DFT results

2H-tungsten diselenide, vanadium incorporated on the tungsten sublattice, chemical potentials referenced to the elemental phases / HSE06 (remark: not converged with the cell's size; a hybrid suits this metal reservoir poorly; not checked against measurements) / defect formation energy ΔHD,q (q = 0, EF = EV): -0.36 eV
carbon (C) in Fd-3m, point defect S_C, dopant-favourable growth limit, (Δμ_S, Δμ_C) = (0, 0.12) eV with respect to the elements / r2SCAN with HSE06 band edges (remark: not checked against measurements) / defect formation energy ΔHD,q (q = +1, EF = EV): 7.41 eV / defect formation energy ΔHD,q (q = 0, EF = EV): 11.13 eV / defect formation energy ΔHD,q (q = -1, EF = EV): 16.09 eV / formation energy with the Fermi level at midgap: 10.06 eV
beta-gallium oxide, point defect Ge_Ga, 4i site, CN = 4 (O), d_avg = 1.85 Å, optimal growth limit for incorporation, with μ_Ge − μ_Ge(elemental) = 0 eV and μ_Ga − μ_Ga(elemental) = -1.13 eV / r2SCAN with HSE06 band edges (remark: not checked against measurements) / defect formation energy ΔHD,q (q = +1, EF = EV): -3.12 eV / formation energy with the Fermi level at midgap: -1.03 eV
bixbyite yttrium oxide, point defect B_Y, substitutional 8a site bonded to 6 O, mean bond length at the site 2.28 Å, chemical-potential limit that minimises the formation energy, μ_B − μ_B(elemental) = -5.54 eV, μ_Y − μ_Y(elemental) = -8.04 eV / r2SCAN with HSE06 band edges + a polaron self-interaction correction (remark: not checked against measurements) / defect formation energy ΔHD,q (q = +1, EF = EV): 1.69 eV
1T-HfS2 in P-3m1, interstitial W, in the growth that favours it most, with chemical potentials relative to the elements of 0 eV for W / r2SCAN+rVV10 with HSE06 band edges (remark: a lower state may be missing; not checked against measurements) / defect formation energy ΔHD,q (q = +3, EF = EV): -1.83 eV / defect formation energy ΔHD,q (q = +2, EF = EV): -1.02 eV / formation energy with the Fermi level at midgap: 0.83 eV
rhombohedral Sb2Te3 in R-3m, I on Te's site, on the 6c site with 3 Sb neighbours at a mean 3.00 Å, in the growth that favours it most, with chemical potentials relative to the elements of -1.06 eV for I and -0.22 eV for Te / r2SCAN+rVV10 with HSE06 band edges + a hydrogenic model with r2SCAN's band mass (remark: an unsure finite-size correction; not checked against measurements) / defect formation energy ΔHD,q (q = 0, EF = EV): 1.13 eV
tetragonal perovskite barium titanate, point defect F_i, growth conditions chosen to minimise the dopant's formation energy, F chemical potential -3.38 eV referenced to the element / r2SCAN with HSE06 band edges (remark: the perfect host is probably unstable at 0 K; a lower state may be missing; not checked against measurements) / defect formation energy ΔHD,q (q = +1, EF = EV): 1.11 eV / defect formation energy ΔHD,q (q = 0, EF = EV): 4.07 eV / defect formation energy ΔHD,q (q = -1, EF = EV): 5.82 eV / formation energy with the Fermi level at midgap: 2.76 eV
ordered Ge0.25Si0.75 in P-4m2, point defect N_Ge, ordered alloy, at the chemical-potential limit that minimizes the defect formation energy, μ_N = -2.23 eV and μ_Ge = 0 eV referenced to the elements / r2SCAN with HSE06 band edges (remark: not checked against measurements) / defect formation energy ΔHD,q (q = +1, EF = EV): 3.49 eV / defect formation energy ΔHD,q (q = 0, EF = EV): 3.73 eV / defect formation energy ΔHD,q (q = -1, EF = EV): 4.55 eV / formation energy with the Fermi level at midgap: 3.73 eV